Simulation summary

## [Hf(C3H2O4)(OH)(H2O)5]⁺ dissolved in water, square antiprismatic, singlet, ligand bound by 2 carboxyl O; ligand, in any protonation state: malonate
ωB97M-V/SMD//B3LYP-D4 with no outer waters results
lowest Hf–O(carboxyl) Wiberg bond index: 0.49
WBI_max for Hf–O(carboxyl): 0.50
Wiberg bond index (WBI) between Hf and the hydroxo ligand: 0.81
lowest Wiberg index between hafnium and an aqua ligand: 0.32
max Wiberg BO for Hf–aqua bonds: 0.38